DFT results

When NaBrF4 (I4/mcm) is calculated with r²SCAN, the crystal density is 3.50 g/cm3, the E_hull (compound itself excluded from the hull) is -80 meV per atom and the atomisation energy per atom is 2.66 eV/atom.
We ran r2SCAN+rVV10 on RbRh2P2 (No. 139) and found that its crystal density is 5.69 g/cm3, its E_hull (compound itself excluded from the hull) is -99 meV per atom, its atomisation energy per atom is 4.75 eV/atom and its DOS at the Fermi level is 0.27 per eV per atom.
We ran PBEsol on Na2Pt2B (P4/mbm) and found that its crystal density is 9.32 g/cm3 and its DOS at the Fermi level is 0.14 per eV per atom.
We ran r²SCAN on Li2ScAl (Fm-3m) and found that its crystal density is 2.12 g/cm3, its E_hull (compound itself excluded from the hull) is 72 meV per atom, its atomisation energy per atom is 2.86 eV/atom and its DOS at the Fermi level is 0.24 per eV per atom.
When Ge2TeCl2 (No. 164) is calculated with r2SCAN+rVV10, the crystal density is 4.41 g/cm3, the E_hull (compound itself excluded from the hull) is 123 meV per atom and the atomisation energy per atom is 3.13 eV/atom.
We ran r²SCAN on Y2MgZn2 (No. 139) and found that its crystal density is 4.85 g/cm3, its E_hull (compound itself excluded from the hull) is 184 meV per atom, its atomisation energy per atom is 2.74 eV/atom and its DOS at the Fermi level is 0.41 per eV per atom.
We ran r2SCAN+rVV10 on BaHgI2 (Fm-3m) and found that its crystal density is 6.57 g/cm3, its E_hull (compound itself excluded from the hull) is 96 meV per atom and its atomisation energy per atom is 2.94 eV/atom.
When Y3Au3Bi2Sb2 (No. 199) is calculated with r²SCAN, the crystal density is 10.06 g/cm3, the E_hull (compound itself excluded from the hull) is 21 meV per atom and the atomisation energy per atom is 4.07 eV/atom.
When Li2HfO3 (No. 12) is calculated with r2SCAN+rVV10, the crystal density is 6.65 g/cm3, the E_hull (compound itself excluded from the hull) is 35 meV per atom and the atomisation energy per atom is 6.09 eV/atom. When Li2HfO3 (Cc) is measured, the density is 6.54 g/cm³ (directly measured, not X-ray density).
When La4NpS5 (No. 87) is calculated with r²SCAN, the crystal density is 6.34 g/cm3, the E_hull (compound itself excluded from the hull) is 11 meV per atom, the atomisation energy per atom is 5.84 eV/atom and the DOS at the Fermi level is 0.58 per eV per atom.
When LiYAl2 (No. 216) is calculated with r²SCAN, the crystal density is 3.32 g/cm3, the atomisation energy per atom is 3.43 eV/atom and the DOS at the Fermi level is 0.328 per eV per atom.
When CdSb7As (P3m1) is calculated with r2SCAN+rVV10, the crystal density is 6.74 g/cm3, the E_hull (compound itself excluded from the hull) is 69 meV per atom, the atomisation energy per atom is 2.63 eV/atom and the DOS at the Fermi level is 0.23 per eV per atom.
When La2RhGe3 (No. 187) is calculated with r²SCAN, the crystal density is 7.13 g/cm3, the E_hull (compound itself excluded from the hull) is 130 meV per atom, the atomisation energy per atom is 5.00 eV/atom and the DOS at the Fermi level is 0.74 per eV per atom.
We ran r²SCAN on YGaGe (No. 187) and found that its crystal density is 6.23 g/cm3, its E_hull (compound itself excluded from the hull) is 38 meV per atom and its DOS at the Fermi level is 0.19 per eV per atom.
When VMo2Re (No. 225) is calculated with r²SCAN, the crystal density is 12.04 g/cm3, the E_hull (compound itself excluded from the hull) is 58 meV per atom, the atomisation energy per atom is 6.03 eV/atom and the DOS at the Fermi level is 0.60 per eV per atom.
We ran optB86b-vdW on Bi2InAlSe5 (P3m1) and found that its crystal density is 6.59 g/cm3 and its E_hull (compound itself excluded from the hull) is 89 meV per atom.